Relaxed structures from a DFT study of C substituting for Si at the Σ5 (210)[001] symmetric tilt grain boundary in diamond-cubic Si

They can include metastable forms and reference structures, such as a clean host or a free molecule. Learned potentials proposed many of the starting structures, and made any amorphous part.

A periodic cell (CSi143), relaxed in r2SCAN:
144
Lattice="8.1664 6.0868 0 -8.1664 6.0868 0 0 0 29.2771" pbc="T T T"
Si -2.72 2.871 0.009
Si 2.722 2.87 0.011
Si 0.004 8.95 0.03
Si -0.91 4.253 0.773
Si 4.53 4.251 0.782
Si 1.815 10.34 0.777
Si -7.691 6.137 1.122
Si -2.243 6.139 1.133
Si 3.191 6.139 1.131
Si 1.749 1.855 1.88
Si -0.965 7.934 1.913
Si 4.473 7.941 1.878
Si 0.374 3.62 2.601
Si -2.346 9.703 2.61
Si 3.102 9.705 2.604
Si -3.665 5.492 2.983
Si 1.77 5.494 2.989
Si 7.223 5.491 2.973
Si -5.025 7.299 3.671
Si 0.418 7.292 3.733
Si 5.867 7.299 3.667
Si -0.985 3.034 4.391
Si -3.706 9.115 4.401
Si 1.754 9.126 4.407
Si -2.341 4.898 4.874
Si 3.104 4.896 4.864
Si 0.382 10.984 4.857
Si -6.406 6.698 5.5
Si 4.484 6.699 5.494
Si -0.974 6.677 5.584
Si 0.404 2.425 6.18
Si -2.343 8.51 6.217
Si 3.152 8.521 6.199
Si -3.656 4.306 6.742
Si 1.764 4.283 6.711
Si -0.974 10.374 6.695
Si -5.063 6.095 7.348
Si 5.823 6.088 7.333
Si 0.388 6.055 7.445
Si -0.982 1.806 7.986
Si 1.744 7.909 7.987
Si -3.707 7.879 8.05
Si 0.399 9.794 8.516
Si -2.281 3.675 8.577
Si 3.064 3.684 8.586
Si -6.418 5.548 9.197
Si 4.467 5.483 9.164
Si -0.794 5.384 9.436
Si 0.365 1.293 9.847
Si 3.028 7.216 9.828
Si -2.287 7.222 9.85
Si -3.763 3.017 10.283
Si -1.008 9.147 10.276
Si 1.532 3.317 10.386
Si -5.032 4.878 10.987
C 0.389 4.864 10.992
Si 5.842 4.878 10.988
Si 1.551 6.418 11.569
Si -3.707 6.712 11.667
Si 7.196 6.682 11.676
Si -2.312 2.515 12.012
Si 3.031 2.523 12.026
Si 0.36 8.461 12.01
Si -0.808 4.312 12.512
Si 1.732 10.256 12.733
Si 4.45 4.233 12.77
Si -2.198 6.025 13.44
Si 3.118 6.02 13.438
Si -7.705 5.993 13.493
Si 1.814 1.789 13.849
Si 4.495 7.931 13.795
Si -0.923 7.93 13.861
Si 0.012 3.239 14.497
Si -2.733 9.299 14.622
Si 2.712 9.298 14.618
Si -1.818 1.851 15.301
Si -4.515 7.877 15.359
Si 0.907 7.915 15.376
Si -3.152 5.999 15.685
Si 2.249 6.029 15.698
Si 7.683 6.051 15.711
Si 0.975 4.212 16.422
Si -4.462 4.233 16.468
Si -1.753 10.33 16.478
Si -3.083 2.466 17.161
Si 2.351 2.452 17.172
Si -0.378 8.56 17.197
Si 3.676 6.682 17.548
Si -7.225 6.68 17.563
Si -1.767 6.673 17.556
Si -0.402 4.866 18.236
Si -5.86 4.879 18.257
Si 5.021 4.877 18.265
Si -1.733 3.055 18.964
Si 3.704 3.05 18.971
Si 0.99 9.144 18.981
Si -0.38 1.191 19.449
Si -3.1 7.274 19.441
Si 2.351 7.279 19.44
Si -4.484 5.481 20.091
Si 0.969 5.476 20.078
Si 6.404 5.481 20.095
Si -3.123 3.666 20.759
Si 2.321 3.664 20.767
Si -0.402 9.755 20.771
Si 0.969 1.8 21.294
Si -1.751 7.887 21.289
Si 3.694 7.888 21.29
Si -5.826 6.083 21.942
Si -0.378 6.081 21.931
Si 5.062 6.084 21.944
Si -1.752 4.278 22.583
Si 3.693 4.277 22.588
Si 0.97 10.366 22.591
Si -0.404 2.412 23.114
Si -3.124 8.498 23.113
Si 2.32 8.499 23.111
Si -4.483 6.687 23.792
Si 0.962 6.685 23.788
Si 6.405 6.687 23.793
Si -3.1 4.889 24.432
Si 2.345 4.888 24.434
Si -0.379 10.976 24.436
Si 0.985 3.025 24.905
Si -1.736 9.111 24.907
Si 3.706 9.112 24.905
Si -5.862 7.291 25.626
Si -0.415 7.291 25.626
Si 5.026 7.291 25.626
Si -7.221 5.486 26.323
Si -1.776 5.486 26.322
Si 3.67 5.485 26.324
Si -0.374 3.613 26.697
Si -3.093 9.7 26.702
Si 2.348 9.702 26.7
Si -1.749 1.848 27.419
Si -4.471 7.937 27.42
Si 0.972 7.938 27.426
Si -3.191 6.139 28.18
Si 2.251 6.136 28.177
Si 7.693 6.131 28.176
Si -4.53 4.254 28.526
Si 0.912 4.252 28.524
Si -1.809 10.332 28.536

A periodic cell (CSi143), relaxed in r2SCAN:
144
Lattice="8.1664 6.0868 0 -8.1664 6.0868 0 0 0 29.2771" pbc="T T T"
Si -0.904 4.265 0.753
Si 4.542 4.26 0.759
Si 1.82 10.352 0.752
Si -7.683 6.15 1.104
Si 3.203 6.148 1.105
Si -2.241 6.151 1.104
Si 1.76 1.866 1.867
Si -0.964 7.952 1.865
Si 4.479 7.953 1.859
Si 0.383 3.633 2.582
Si -2.337 9.716 2.594
Si 3.106 9.72 2.58
Si -3.66 5.507 2.958
Si 1.784 5.505 2.963
Si 7.231 5.505 2.96
Si -5.014 7.313 3.667
Si 0.425 7.313 3.663
Si 5.873 7.313 3.652
Si -0.978 3.051 4.374
Si -3.69 9.13 4.401
Si 1.747 9.136 4.373
Si -2.336 4.917 4.847
Si 3.113 4.911 4.85
Si 0.389 10.999 4.849
Si -6.398 6.712 5.5
Si -0.957 6.715 5.501
Si 4.495 6.713 5.484
Si 0.41 2.442 6.165
Si -2.309 8.524 6.216
Si 3.139 8.528 6.162
Si -3.685 4.311 6.691
Si 1.762 4.305 6.694
Si -0.947 10.399 6.708
Si 0.394 6.111 7.341
Si 5.837 6.116 7.334
Si -5.057 6.111 7.356
Si -0.964 1.838 7.984
Si -3.699 7.905 8.047
Si 1.762 7.922 7.978
Si -2.312 3.707 8.511
Si 3.111 3.701 8.534
Si 0.438 9.797 8.53
Si -6.368 5.531 9.237
Si -0.939 5.508 9.196
Si 4.486 5.513 9.175
Si 0.383 1.234 9.832
Si 3.105 7.306 9.815
Si -2.333 7.281 9.901
Si -3.714 3.087 10.288
Si 1.739 3.076 10.345
Si -0.99 9.184 10.286
Si 5.874 4.947 11.003
Si -4.985 4.898 11.09
Si 0.367 4.911 11.088
Si 1.769 6.703 11.685
Si 7.205 6.791 11.716
Si -3.49 6.608 11.924
Si 3.173 2.426 12.083
Si -2.365 2.617 12.109
Si 0.301 8.518 12.087
Si 4.484 4.244 12.761
Si 1.681 10.306 12.793
Si -1.177 4.547 12.904
Si 3.193 6.027 13.511
Si -7.702 6.08 13.52
C -2.239 6.106 13.488
Si 1.75 1.917 13.836
Si -1.101 7.696 13.807
Si 4.5 7.921 13.862
Si -0.087 3.316 14.611
Si 2.637 9.23 14.62
Si -2.74 9.268 14.607
Si 0.816 7.804 15.317
Si -4.563 7.912 15.322
Si -1.826 1.842 15.368
Si -3.127 6.047 15.363
Si 2.245 6.006 15.727
Si 7.681 6.05 15.719
Si -4.422 4.263 16.343
Si -1.736 10.304 16.447
Si 0.991 4.194 16.486
Si 2.359 2.421 17.189
Si -3.109 2.494 17.175
Si -0.381 8.528 17.157
Si -1.801 6.651 17.42
Si -7.227 6.668 17.563
Si 3.67 6.692 17.552
Si -5.813 4.889 18.183
Si -0.426 4.885 18.23
Si 5.03 4.876 18.23
Si 1.022 9.143 18.912
Si -1.737 3.064 18.96
Si 3.719 3.05 18.959
Si -0.383 1.195 19.438
Si -3.089 7.258 19.367
Si 2.35 7.277 19.434
Si -4.477 5.482 20.052
Si 0.955 5.487 20.066
Si 6.408 5.477 20.065
Si 2.317 3.67 20.74
Si -0.377 9.758 20.712
Si -3.123 3.674 20.751
Si -1.734 7.885 21.223
Si 0.971 1.806 21.275
Si 3.698 7.891 21.275
Si -5.82 6.087 21.906
Si -0.377 6.089 21.919
Si 5.067 6.083 21.917
Si -1.749 4.286 22.569
Si 3.692 4.282 22.561
Si 0.976 10.367 22.552
Si -0.401 2.42 23.093
Si -3.113 8.502 23.058
Si 2.324 8.505 23.092
Si -4.474 6.694 23.755
Si 0.966 6.694 23.769
Si 6.41 6.691 23.767
Si -3.096 4.897 24.413
Si 2.349 4.894 24.41
Si -0.371 10.98 24.401
Si 0.989 3.033 24.884
Si -1.734 9.116 24.867
Si 3.712 9.12 24.883
Si -5.853 7.299 25.594
Si -0.413 7.3 25.602
Si 5.032 7.298 25.601
Si -7.213 5.493 26.292
Si -1.771 5.495 26.3
Si 3.674 5.494 26.298
Si -0.368 3.623 26.677
Si -3.089 9.708 26.668
Si 2.354 9.71 26.675
Si -1.743 1.858 27.396
Si -4.466 7.946 27.394
Si 0.978 7.946 27.398
Si -3.188 6.147 28.153
Si 2.257 6.144 28.154
Si 7.702 6.144 28.151
Si -4.525 4.263 28.502
Si 0.919 4.26 28.505
Si -1.804 10.345 28.503
Si -2.714 2.881 29.265
Si 2.731 2.879 29.269
Si 0.009 8.967 29.269

A periodic cell (CSi143), relaxed in r2SCAN:
144
Lattice="8.1664 6.0868 0 -8.1664 6.0868 0 0 0 29.2771" pbc="T T T"
Si -2.726 2.875 0.011
Si 2.718 2.871 0.014
Si -0.005 8.96 0.018
Si 4.528 4.25 0.79
Si -0.915 4.258 0.773
Si 1.808 10.343 0.774
Si -7.695 6.14 1.13
Si -2.251 6.144 1.123
Si 3.192 6.14 1.127
Si 1.749 1.857 1.887
Si -0.979 7.945 1.891
Si 4.469 7.944 1.88
Si 0.373 3.624 2.6
Si -2.355 9.706 2.629
Si 3.097 9.711 2.6
Si -3.668 5.498 2.975
Si 1.774 5.495 2.981
Si 7.217 5.493 2.983
Si -5.02 7.305 3.682
Si 0.418 7.301 3.681
Si 5.862 7.302 3.672
Si -0.987 3.038 4.391
Si -3.707 9.121 4.442
Si 1.738 9.125 4.391
Si -2.343 4.904 4.86
Si 3.089 4.906 4.878
Si 0.379 10.986 4.869
Si -6.405 6.699 5.506
Si -0.961 6.7 5.516
Si 4.483 6.702 5.504
Si 0.408 2.43 6.177
Si -2.304 8.5 6.245
Si 3.128 8.517 6.181
Si -3.69 4.299 6.703
Si 1.733 4.306 6.726
Si -0.949 10.381 6.732
Si 5.833 6.099 7.346
Si -5.069 6.096 7.358
Si 0.35 6.114 7.389
Si -0.962 1.812 7.987
Si 1.752 7.906 7.997
Si -3.692 7.877 8.076
Si -2.304 3.678 8.508
Si 3.139 3.695 8.518
Si 0.41 9.752 8.566
Si 4.49 5.527 9.199
Si -6.354 5.501 9.251
Si -0.992 5.487 9.255
Si 0.399 1.201 9.817
Si 3.108 7.348 9.842
Si -2.496 7.2 10.052
Si 1.825 2.998 10.319
Si -3.696 3.156 10.311
Si -1.036 9.098 10.322
Si 0.469 4.84 11.015
Si 5.884 4.888 11.004
Si -4.821 5.136 11.085
C -3.667 6.694 11.62
Si 1.77 6.696 11.694
Si 7.25 6.683 11.7
Si -2.334 2.459 12.05
Si -4.858 8.284 11.976
Si 0.431 8.628 12.052
Si 4.479 4.14 12.726
Si -1.05 4.301 12.722
Si 1.855 10.398 12.767
Si -2.431 6.166 13.189
Si 3.191 5.96 13.496
Si -7.66 6.045 13.55
Si 1.845 1.855 13.798
Si -0.959 7.936 13.798
Si 4.538 7.854 13.853
Si -0.02 3.265 14.565
Si 2.712 9.239 14.606
Si -2.724 9.317 14.639
Si 0.873 7.863 15.338
Si -1.791 1.833 15.361
Si -4.561 7.957 15.38
Si -3.243 6.046 15.559
Si 2.245 6.009 15.722
Si 7.708 6.044 15.747
Si -4.469 4.233 16.431
Si 0.958 4.217 16.47
Si -1.74 10.333 16.491
Si -3.091 2.48 17.178
Si 2.327 2.466 17.213
Si -0.387 8.538 17.171
Si -1.813 6.671 17.482
Si -7.22 6.677 17.592
Si 3.667 6.691 17.56
Si -5.856 4.866 18.244
Si -0.447 4.884 18.24
Si 5.019 4.885 18.27
Si -1.744 3.057 18.98
Si 3.699 3.063 18.986
Si 0.981 9.133 18.961
Si -3.112 7.271 19.41
Si 2.339 7.277 19.447
Si -0.388 1.194 19.463
Si -4.49 5.477 20.083
Si 0.943 5.484 20.077
Si 6.396 5.483 20.102
Si -3.134 3.668 20.77
Si 2.303 3.674 20.77
Si -0.409 9.752 20.756
Si 0.962 1.804 21.302
Si -1.764 7.884 21.268
Si 3.683 7.889 21.295
Si -5.833 6.083 21.936
Si -0.392 6.086 21.934
Si 5.052 6.086 21.948
Si -1.761 4.281 22.589
Si 3.678 4.283 22.59
Si 0.96 10.365 22.582
Si -0.413 2.416 23.119
Si -3.136 8.499 23.099
Si 2.31 8.501 23.114
Si -4.492 6.688 23.787
Si 0.95 6.689 23.788
Si 6.396 6.69 23.796
Si -3.109 4.892 24.434
Si 2.333 4.893 24.437
Si -0.387 10.977 24.431
Si 0.977 3.028 24.908
Si -1.748 9.113 24.899
Si 3.698 9.115 24.906
Si -5.87 7.293 25.624
Si -0.427 7.295 25.624
Si 5.018 7.295 25.628
Si -7.23 5.488 26.321
Si -1.783 5.489 26.322
Si 3.66 5.49 26.323
Si -0.381 3.617 26.7
Si -3.103 9.705 26.698
Si 2.34 9.704 26.699
Si -1.755 1.852 27.421
Si -4.479 7.94 27.418
Si 0.964 7.939 27.422
Si -3.2 6.14 28.175
Si 2.244 6.138 28.178
Si 7.686 6.137 28.18
Si -4.538 4.256 28.524
Si 0.907 4.254 28.527
Si -1.819 10.338 28.533

A periodic cell (CSi143), relaxed in r2SCAN:
144
Lattice="8.1664 6.0868 0 -8.1664 6.0868 0 0 0 29.2771" pbc="T T T"
Si -2.713 2.868 0.009
Si 2.729 2.87 0.003
Si 0.005 8.958 0.006
Si -0.901 4.251 0.776
Si 4.54 4.25 0.768
Si 1.818 10.34 0.764
Si -7.686 6.139 1.112
Si -2.24 6.137 1.115
Si 3.203 6.13 1.138
Si 1.757 1.852 1.872
Si -0.964 7.937 1.879
Si 4.48 7.938 1.879
Si 0.387 3.616 2.606
Si -2.342 9.704 2.597
Si 3.105 9.705 2.591
Si -3.659 5.491 2.966
Si 1.794 5.481 3.011
Si 7.229 5.49 2.963
Si -5.017 7.297 3.663
Si 0.429 7.292 3.672
Si 5.873 7.293 3.671
Si -0.975 3.027 4.396
Si -3.703 9.117 4.39
Si 1.747 9.117 4.382
Si 0.39 10.984 4.846
Si -2.334 4.894 4.85
Si 3.112 4.885 4.923
Si -6.395 6.694 5.494
Si -0.951 6.687 5.503
Si 4.508 6.697 5.518
Si 0.415 2.414 6.19
Si -2.307 8.505 6.169
Si 3.137 8.506 6.172
Si -3.682 4.287 6.693
Si -0.965 10.377 6.682
Si 1.752 4.262 6.786
Si -5.053 6.093 7.341
Si 0.37 6.088 7.37
Si 5.86 6.102 7.368
Si -0.923 1.822 8.037
Si -3.674 7.894 7.988
Si 1.753 7.893 7.982
Si -2.306 3.675 8.509
Si 0.405 9.758 8.488
Si 3.132 3.633 8.628
Si -6.413 5.478 9.171
Si -0.957 5.466 9.232
Si 4.481 5.498 9.187
Si 3.099 7.31 9.827
Si 0.426 1.19 9.899
Si -2.375 7.296 9.865
Si -3.711 3.108 10.293
Si -0.998 9.151 10.262
Si 1.919 2.95 10.578
Si 0.469 4.822 11.034
Si 5.784 4.811 11.024
Si -5.034 4.958 11.01
Si 7.181 6.629 11.715
Si 1.758 6.686 11.69
Si -3.883 6.945 11.714
Si 0.365 8.568 12.045
C 3.088 2.449 12.079
Si -2.349 2.456 12.051
Si 4.248 3.966 12.662
Si -1.048 4.287 12.745
Si 1.757 10.314 12.766
Si 3.172 5.924 13.486
Si -7.602 6.101 13.487
Si -2.355 6.112 13.473
Si 1.983 1.922 13.632
Si 4.543 7.814 13.849
Si -0.929 7.917 13.852
Si 0.048 3.235 14.524
Si 2.734 9.235 14.601
Si -2.748 9.293 14.574
Si -1.761 1.833 15.337
Si -4.543 7.93 15.351
Si 0.901 7.888 15.365
Si -3.223 6.039 15.712
Si 2.241 6.01 15.717
Si 7.759 6.063 15.706
Si -1.739 10.351 16.412
Si -4.469 4.211 16.454
Si 0.956 4.215 16.451
Si -3.07 2.466 17.163
Si 2.333 2.464 17.176
Si -0.396 8.562 17.167
Si 3.676 6.686 17.545
Si -7.207 6.677 17.583
Si -1.793 6.685 17.553
Si -0.432 4.875 18.242
Si 5.041 4.886 18.231
Si -5.857 4.861 18.253
Si -1.738 3.053 18.973
Si 3.716 3.063 18.951
Si 0.97 9.143 18.964
Si -3.107 7.28 19.442
Si 2.341 7.283 19.43
Si -0.377 1.193 19.454
Si -4.484 5.477 20.086
Si 0.959 5.482 20.071
Si 6.403 5.481 20.082
Si 2.323 3.672 20.749
Si -3.127 3.666 20.764
Si -0.408 9.755 20.763
Si 0.975 1.806 21.29
Si -1.756 7.889 21.286
Si 3.684 7.89 21.283
Si -5.827 6.083 21.935
Si -0.381 6.084 21.927
Si 5.058 6.086 21.931
Si -1.751 4.28 22.581
Si 3.69 4.28 22.578
Si 0.967 10.367 22.582
Si -0.401 2.416 23.109
Si -3.127 8.501 23.107
Si 2.316 8.501 23.106
Si -4.483 6.687 23.784
Si 0.96 6.687 23.782
Si 6.404 6.689 23.782
Si -3.099 4.89 24.427
Si 2.344 4.891 24.428
Si -0.379 10.978 24.427
Si 0.987 3.027 24.901
Si -1.737 9.114 24.899
Si 3.708 9.113 24.897
Si -5.86 7.292 25.619
Si -0.416 7.293 25.618
Si 5.027 7.293 25.619
Si -7.218 5.486 26.314
Si -1.773 5.487 26.314
Si 3.669 5.488 26.32
Si -0.371 3.617 26.693
Si -3.094 9.703 26.692
Si 2.351 9.701 26.691
Si -1.746 1.852 27.412
Si -4.467 7.936 27.412
Si 0.977 7.936 27.415
Si -3.189 6.135 28.167
Si 2.253 6.136 28.182
Si 7.698 6.136 28.165
Si -4.525 4.25 28.518
Si 0.916 4.25 28.522
Si -1.806 10.339 28.518

A periodic cell (CSi143), relaxed in r2SCAN:
144
Lattice="8.1664 6.0868 0 -8.1664 6.0868 0 0 0 29.2771" pbc="T T T"
Si -2.731 2.873 0.006
Si 2.711 2.874 0.005
Si -0.009 8.954 0.017
Si -0.921 4.256 0.768
Si 4.52 4.256 0.771
Si 1.804 10.34 0.777
Si -7.702 6.138 1.119
Si -2.259 6.14 1.124
Si 3.181 6.142 1.122
Si 1.739 1.856 1.874
Si -0.983 7.938 1.895
Si 4.462 7.942 1.876
Si 0.365 3.621 2.596
Si -2.36 9.708 2.6
Si 3.09 9.705 2.607
Si -3.674 5.494 2.981
Si 1.762 5.495 2.981
Si 7.211 5.492 2.971
Si -5.036 7.3 3.667
Si 0.4 7.292 3.705
Si 5.855 7.3 3.668
Si -0.995 3.036 4.387
Si -3.719 9.12 4.392
Si 1.727 9.116 4.4
Si -2.348 4.9 4.871
Si 3.09 4.899 4.864
Si 0.368 10.983 4.858
Si -6.419 6.699 5.495
Si 4.476 6.696 5.5
Si -0.971 6.69 5.565
Si 0.392 2.425 6.177
Si -2.345 8.515 6.197
Si 3.117 8.502 6.192
Si -3.706 4.289 6.704
Si 1.741 4.29 6.71
Si -0.981 10.374 6.702
Si -5.075 6.099 7.34
Si 5.817 6.095 7.348
Si 0.386 6.072 7.431
Si -0.983 1.817 7.993
Si -3.73 7.912 8.017
Si 1.769 7.894 8.036
Si -2.343 3.675 8.525
Si 0.402 9.759 8.512
Si 3.073 3.696 8.558
Si -6.417 5.488 9.178
Si 4.474 5.489 9.195
Si -0.972 5.446 9.295
Si 0.375 1.2 9.824
Si -2.342 7.292 9.825
Si 3.102 7.259 9.902
Si -0.985 9.17 10.305
Si -3.671 3.072 10.364
Si 1.678 3.072 10.366
Si -5.031 4.882 10.994
Si 5.873 4.934 11.018
Si 0.216 4.765 11.293
Si -3.604 6.615 11.704
Si 7.211 6.782 11.718
Si 1.708 6.61 11.757
Si 3.155 2.434 12.048
Si 0.386 8.551 12.076
Si -2.183 2.721 12.161
C -1.003 4.208 12.799
Si 4.496 4.223 12.778
Si 1.742 10.337 12.781
Si -2.052 5.775 13.425
Si -7.697 6.062 13.511
Si 3.249 6.06 13.524
Si 1.773 1.884 13.811
Si 4.556 7.991 13.841
Si -0.887 7.79 13.855
Si -0.121 3.335 14.365
Si -2.704 9.205 14.598
Si 2.716 9.309 14.633
Si -1.797 1.889 15.345
Si -4.54 7.852 15.323
Si 0.93 7.902 15.38
Si -3.156 5.958 15.647
Si 2.285 6.041 15.73
Si 7.675 6.061 15.709
Si 0.924 4.241 16.333
Si -1.75 10.306 16.442
Si -4.47 4.228 16.492
Si 2.307 2.461 17.115
Si -3.088 2.473 17.192
Si -0.375 8.552 17.186
Si -1.792 6.675 17.531
Si -7.24 6.681 17.559
Si 3.689 6.679 17.578
Si -0.408 4.877 18.205
Si 5.025 4.857 18.244
Si -5.874 4.885 18.264
Si 3.662 3.057 18.931
Si -1.73 3.071 18.974
Si 0.983 9.141 18.977
Si -0.39 1.195 19.447
Si -3.129 7.284 19.413
Si 2.348 7.283 19.449
Si -4.494 5.487 20.091
Si 0.954 5.482 20.06
Si 6.398 5.475 20.08
Si 2.304 3.669 20.748
Si -3.129 3.677 20.762
Si -0.41 9.754 20.765
Si 0.959 1.804 21.289
Si -1.776 7.894 21.267
Si 3.691 7.895 21.292
Si -5.836 6.088 21.94
Si -0.397 6.089 21.913
Si 5.055 6.083 21.931
Si -1.761 4.287 22.583
Si 3.678 4.28 22.572
Si 0.961 10.368 22.586
Si -0.415 2.417 23.107
Si -3.138 8.503 23.1
Si 2.313 8.504 23.11
Si -4.494 6.692 23.788
Si 0.946 6.691 23.772
Si 6.395 6.689 23.783
Si -3.11 4.895 24.43
Si 2.33 4.893 24.419
Si -0.388 10.979 24.43
Si 0.973 3.03 24.899
Si -1.749 9.115 24.895
Si 3.698 9.117 24.903
Si -5.874 7.296 25.621
Si -0.428 7.295 25.615
Si 5.016 7.294 25.618
Si -7.231 5.49 26.317
Si -1.787 5.491 26.318
Si 3.656 5.489 26.311
Si -0.385 3.618 26.692
Si -3.107 9.704 26.691
Si 2.338 9.706 26.696
Si -1.759 1.851 27.413
Si -4.482 7.941 27.414
Si 0.96 7.941 27.415
Si -3.205 6.141 28.174
Si 2.239 6.139 28.168
Si 7.684 6.135 28.171
Si -4.542 4.255 28.524
Si 0.901 4.256 28.519
Si -1.821 10.337 28.524

A periodic cell (CSi143), relaxed in r2SCAN:
144
Lattice="8.1664 6.0868 0 -8.1664 6.0868 0 0 0 29.2771" pbc="T T T"
Si -2.743 2.875 0.007
Si 2.702 2.876 0.006
Si -0.022 8.962 0
Si -0.932 4.259 0.769
Si 4.512 4.258 0.769
Si 1.789 10.345 0.763
Si -7.714 6.143 1.117
Si -2.268 6.145 1.114
Si 3.174 6.141 1.127
Si 1.729 1.859 1.874
Si -0.994 7.947 1.873
Si 4.451 7.945 1.878
Si 0.354 3.623 2.596
Si -2.369 9.712 2.599
Si 3.075 9.713 2.591
Si -3.688 5.498 2.963
Si 1.756 5.491 2.988
Si 7.2 5.498 2.969
Si -5.043 7.304 3.664
Si 0.398 7.304 3.666
Si 5.843 7.302 3.673
Si -1.001 3.039 4.39
Si -3.73 9.125 4.393
Si 1.716 9.128 4.383
Si -2.362 4.905 4.848
Si 3.073 4.894 4.89
Si 0.359 10.993 4.855
Si -6.422 6.703 5.496
Si -0.981 6.702 5.497
Si 4.458 6.698 5.504
Si 0.391 2.428 6.182
Si -2.338 8.515 6.181
Si 3.105 8.518 6.172
Si -3.711 4.299 6.689
Si -0.993 10.385 6.697
Si 1.734 4.287 6.761
Si -5.079 6.102 7.343
Si 0.353 6.109 7.355
Si 5.797 6.096 7.353
Si -0.994 1.814 7.983
Si -3.71 7.905 8.004
Si 1.73 7.912 7.989
Si -2.328 3.691 8.497
Si 0.382 9.779 8.513
Si 3.116 3.664 8.601
Si -6.423 5.502 9.189
Si -0.999 5.516 9.201
Si 4.475 5.503 9.226
Si 0.342 1.203 9.827
Si 3.081 7.305 9.83
Si -2.389 7.315 9.868
Si -3.71 3.067 10.277
Si -1.01 9.172 10.303
Si 1.702 3.037 10.398
Si -5.023 4.879 10.998
Si 0.412 4.927 11.006
Si 5.846 4.884 11.069
Si 1.752 6.757 11.723
Si -3.719 6.686 11.758
Si 7.259 6.7 11.761
Si -2.331 2.476 12.049
Si 0.344 8.653 12.113
Si 2.893 2.368 12.323
Si -0.909 4.189 12.789
Si 4.366 4.189 12.795
Si 1.768 10.426 12.822
Si -2.233 5.983 13.545
Si 3.193 6.06 13.533
Si -7.45 6.322 13.591
C 1.818 1.848 13.882
Si -0.972 7.918 13.887
Si 4.563 7.924 13.878
Si 0.272 3.052 14.492
Si -2.845 9.253 14.644
Si 2.718 9.285 14.634
Si -4.815 7.897 15.213
Si -1.718 1.847 15.347
Si 0.884 7.91 15.383
Si 2.24 6.038 15.735
Si 7.735 6.036 15.72
Si -3.342 6.075 15.674
Si 0.974 4.2 16.424
Si -1.764 10.314 16.443
Si -4.483 4.219 16.494
Si 2.301 2.438 17.181
Si -3.057 2.477 17.164
Si -0.411 8.552 17.197
Si -1.861 6.701 17.525
Si -7.252 6.664 17.61
Si 3.679 6.703 17.553
Si -0.475 4.874 18.182
Si 5.027 4.89 18.243
Si -5.882 4.863 18.28
Si 3.706 3.052 18.935
Si -1.749 3.058 18.983
Si 0.955 9.136 18.987
Si -3.124 7.276 19.45
Si 2.335 7.285 19.436
Si -0.406 1.19 19.476
Si 0.928 5.483 20.027
Si -4.505 5.48 20.103
Si 6.378 5.478 20.1
Si 2.292 3.67 20.72
Si -3.145 3.67 20.769
Si -0.428 9.755 20.777
Si 0.955 1.807 21.297
Si -1.776 7.888 21.291
Si 3.67 7.891 21.291
Si -5.848 6.086 21.948
Si -0.397 6.08 21.909
Si 5.034 6.084 21.942
Si -1.768 4.283 22.583
Si 3.657 4.279 22.563
Si 0.947 10.369 22.592
Si -0.422 2.418 23.113
Si -3.156 8.503 23.104
Si 2.297 8.503 23.109
Si -4.505 6.691 23.793
Si 0.938 6.686 23.77
Si 6.383 6.691 23.787
Si -3.118 4.894 24.428
Si 2.318 4.89 24.419
Si -0.403 10.98 24.434
Si 0.962 3.029 24.904
Si -1.765 9.117 24.896
Si 3.687 9.117 24.898
Si -5.886 7.296 25.624
Si -0.441 7.294 25.608
Si 5.005 7.297 25.62
Si -7.243 5.49 26.319
Si -1.797 5.492 26.315
Si 3.644 5.491 26.311
Si -0.396 3.62 26.694
Si -3.12 9.706 26.69
Si 2.328 9.706 26.691
Si -1.772 1.856 27.414
Si -4.494 7.942 27.414
Si 0.95 7.941 27.406
Si -3.215 6.141 28.167
Si 2.227 6.141 28.171
Si 7.671 6.141 28.17
Si -4.552 4.257 28.518
Si 0.89 4.257 28.521
Si -1.834 10.345 28.518
